As solute at the Σ7(21-30)[0001] STGB in hcp Ru, one solute atom per 0.61 nm² by DFT-PBEsol (remark: the same calculation in r2SCAN missed its lab check) => solute segregation energy to the lowest-energy site from a substitutional site in bulk Ru (negative if bound) -1.67 eV